Calculations on ZnWO₄ (zinc tungstate) [F-43m] (in the unit cell of ZnTeO₄) with revPBE yield a calculated band gap of 5.10 eV.